{"formula": "Ru2SrLiO8", "sg": "C2/m, #12", "xc": "r2SCAN", "electric field gradient (EFG) V_zz at lithium nuclei [×10²¹ V/m²]": -0.06, "Li-site field-gradient asymmetry parameter": 0.54, "Li quadrupolar coupling constant C_Q (absolute value) [MHz]": 0.062, "highest zero-field quadrupole resonance frequency of the Li nuclei [MHz]": 0.033, "electric field gradient (EFG) V_zz at strontium nuclei [×10²¹ V/m²]": -8.65, "Sr-site field-gradient asymmetry parameter": 0.31}
{"formula": "Be2EuP2", "sg": "P-3m1, #164", "xc": "r2SCAN", "μ_0M_s [T]": 0.98, "P(E_F) [%]": 100}
{"formula": "NbCo", "sg": "Cmcm", "xc": "r2SCAN", "unscreened intraband plasma energy [eV]": 2.38, "smallest principal value of unscreened ħω_p [eV]": 2.07, "lowest plasmon energy [eV]": 17.82, "total solar absorptance of an opaque surface [%]": 40, "daylight transmission at 10 nm thickness [%]": 14, "hyperbolic spectral bandwidth Δ(ħω) [eV]": 0.00}
{"formula": "PdRb2Te2", "sg": "Immm, #71", "xc": "HSE06", "calculated electronic band gap [eV]": 1.1}
{"formula": "PdNiSc", "sg": "C2/m, #12", "xc": "r2SCAN", "volume [A^3/atom]": 15}
{"formula": "CeMgCl6", "sg": "C2/m", "xc": "r²SCAN+rVV10", "average volume of cerium atoms by Bader partitioning [Å3]": 17.7, "average volume of magnesium atoms by Bader partitioning [Å3]": 5.5, "average volume of chlorine atoms by Bader partitioning [Å3]": 31.3}
{"formula": "Rh4Mg2Si3", "sg": "Cmce, #64", "xc": "r2SCAN", "average volume of magnesium atoms by Bader partitioning [Å3]": 5.7, "average volume of rhodium atoms by Bader partitioning [Å3]": 21.0, "average volume of silicon atoms by Bader partitioning [Å3]": 12.1}
{"formula": "Ga6PdRu5", "sg": "Immm, #71", "xc": "r2SCAN", "reflectivity (450 nm) [%]": 43, "reflectivity (550 nm) [%]": 44, "reflectivity (633 nm) [%]": 38, "reflectivity (650 nm) [%]": 38}
{"formula": "Pb4AtBr7", "sg": "P3m1, #156", "xc": "r²SCAN+rVV10", "Pb 6s orbital occupancy per atom": 2.0, "centroid of the occupied Pb 6s PDOS (E_VBM = 0) [eV]": -6.79, "Pb 6p orbital occupancy per atom": 1.4, "At 6p orbital occupancy per atom": 5.2, "centroid of the occupied At 6p PDOS (E_VBM = 0) [eV]": -1.01, "Br 4p orbital occupancy per atom": 5.4}
{"formula": "Al6NbTa", "sg": "P4/mmm, #123", "xc": "r2SCAN", "imaginary part of the dielectric constant due to interband transitions at 0.5 eV": 7.9, "imaginary part of the dielectric constant due to interband transitions at 0.75 eV": 11, "imaginary part of the dielectric constant due to interband transitions at 1 eV": 12, "imaginary part of the dielectric constant due to interband transitions at 1.25 eV": 13, "imaginary part of the dielectric constant due to interband transitions at 1.5 eV": 15, "imaginary part of the dielectric constant due to interband transitions at 2 eV": 31}
{"formula": "C17H17ClIN3O", "sg": "Cc, #9", "xc": "HSE06", "calculated electronic band gap [eV]": 3.6}
{"formula": "CuSmTeS", "sg": "Pbca, #61", "xc": "r2SCAN", "electric field gradient (EFG) V_zz at copper nuclei [×10²¹ V/m²]": 1.73, "Cu-site field-gradient asymmetry parameter": 0.77, "Cu quadrupolar coupling constant C_Q (absolute value) [MHz]": 9.21, "highest zero-field quadrupole resonance frequency of the Cu nuclei [MHz]": 5.04, "electric field gradient (EFG) V_zz at tellurium nuclei [×10²¹ V/m²]": 9.44, "Te-site field-gradient asymmetry parameter": 0.57}
{"formula": "Au3AgMg4", "sg": "R-3m, #166", "xc": "r2SCAN", "hyperbolic spectral bandwidth Δ(ħω) [eV]": 0.00, "mean imaginary part of the interband dielectric function from 800 to 2500 nm": 30}
{"formula": "GaMn3", "sg": "P4mm, #99", "xc": "r2SCAN", "reflectivity (450 nm) [%]": 52, "reflectivity (550 nm) [%]": 57, "reflectivity (633 nm) [%]": 56, "reflectivity (650 nm) [%]": 56}
{"formula": "BiLaLi", "sg": "P6_3/mmc, #194", "xc": "r²SCAN+rVV10", "calculated SOC-corrected band gap [eV]": 0.00}
{"formula": "C14H16O2Pd", "sg": "C222_1, #20", "xc": "r²SCAN+rVV10", "electric field gradient (EFG) V_zz at oxygen nuclei [×10²¹ V/m²]": -15.7, "O-site field-gradient asymmetry parameter": 0.23, "O quadrupolar coupling constant C_Q (absolute value) [MHz]": 9.74, "highest zero-field quadrupole resonance frequency of the O nuclei [MHz]": 2.89}
{"formula": "Al2Ni4Sc3", "sg": "C2/m, #12", "xc": "r2SCAN", "C44 [GPa]": 64.5, "C55 [GPa]": 46.5, "C66 [GPa]": 50.0, "C15 [GPa]": 6.5, "C25 [GPa]": 6.2, "C35 [GPa]": 13.9}
{"formula": "Cr2Ba2KF11", "sg": "I4/mmm, #139", "xc": "r²SCAN+U", "F 2p orbital occupancy per atom": 5.7, "centroid of the occupied F 2p PDOS (E_VBM = 0) [eV]": -3.47}
{"formula": "ZnTiZr2C", "sg": "P4/mmm, #123", "xc": "r2SCAN", "imaginary part of the dielectric constant due to interband transitions at 3 eV": 16, "imaginary part of the dielectric constant due to interband transitions at 5 eV": 11}
{"formula": "MnHf2Si2", "sg": "P4/mbm, #127", "xc": "r2SCAN", "μ_0M_s [T]": 0.37, "P(E_F) [%]": -27}
{"formula": "Cr5W", "sg": "Cmmm, #65", "xc": "r2SCAN", "σ_abs/V for a small spherical nanoparticle in water at λ = 400–700 nm [μm²/μm³]": 6.9, "σ_abs/V for a small spherical nanoparticle in water at λ = 700–1350 nm [μm²/μm³]": 2.1}
{"formula": "Sn2Ca5As6", "sg": "Pbam, #55", "xc": "r²SCAN+rVV10", "shortest Sn–As bond length [Å]": 2.58, "shortest Ca–As bond length [Å]": 2.96}
{"formula": "K2Co3V2O10H2", "sg": "C2/m, #12", "xc": "r²SCAN+U", "V quadrupolar coupling constant C_Q (absolute value) [MHz]": 0.467, "highest zero-field quadrupole resonance frequency of the V nuclei [MHz]": 0.100, "electric field gradient (EFG) V_zz at hydrogen nuclei [×10²¹ V/m²]": 3.82, "H-site field-gradient asymmetry parameter": 0.02, "H quadrupolar coupling constant C_Q (absolute value) [MHz]": 0.264, "highest zero-field quadrupole resonance frequency of the H nuclei [MHz]": 0.199}
{"formula": "AgNa3O2", "sg": "Ibam, #72", "xc": "r2SCAN", "bandgap pressure coefficient α_P [meV/GPa]": 20.0, "calculated hydrostatic deformation potential of the gap (dE_g/dlnV) [eV]": -1.17, "calculated dE_g^dir/d ln V [eV]": -1.12, "B [GPa]": 58.3}